Calculated properties

We ran PBEsol on r²SCAN+rVV10 geometries on a ferroelectric o-phase (Pca21) Hf0.5Zr0.5O2 (001) layer between two grounded Ta-terminated TaN (111) contacts (8 cation planes thick, ordered alloy, rock-salt TaN strained to fit the film, abrupt single-domain model, polarization counted from cubic fluorite, with 1/2 O added and 1/2 H added for each outermost cation at its top interface) (remark: not checked against measurements; an electrode reconstructed; a band edge may be pinned at the Fermi level) and found that its difference in electron barrier height averaged over both contacts (upward minus downward polarisation) is 0.09 eV.